Computed values

Compound & System & Functional & Remark & Total electron ionization cross section at 70 eV [Å²] & Total electron ionization cross section at 100 eV [Å²] & Total electron ionization cross section at 200 eV [Å²] & Total electron ionization cross section at 500 eV [Å²] & Total electron ionization cross section at 1000 eV [Å²] \\
\hline
gaseous AlMe2(SiH3) & name: dimethyl(silyl)aluminium & binary-encounter-Bethe (BEB) theory on Hartree-Fock orbitals with an ωB97M-V threshold & not checked against measurements & 13.8 & 12.9 & 9.67 & 5.43 & 3.23 \\
gaseous TaCl4(NMe2) & name: tetrachloro(dimethylamido)tantalum & binary-encounter-Bethe (BEB) theory on Hartree-Fock orbitals with an ωB97M-V threshold & not checked against measurements; Hartree-Fock's electronic state may differ from DFT's & 22.8 & 22.2 & 17.5 & 10.2 & 6.19 \\
gaseous styrene & - & binary-encounter-Bethe (BEB) theory on Hartree-Fock orbitals with an ωB97M-V threshold & not checked against measurements & 17.1 & 16.6 & 13.1 & 7.69 & 4.66 \\
gaseous Sc(SiH3)Cl2 & name: dichloro(silyl)scandium & binary-encounter-Bethe (BEB) theory on Hartree-Fock orbitals with an ωB97M-V threshold & not checked against measurements; Hartree-Fock's electronic state may differ from DFT's & 14.0 & 13.2 & 10.1 & 5.74 & 3.44 \\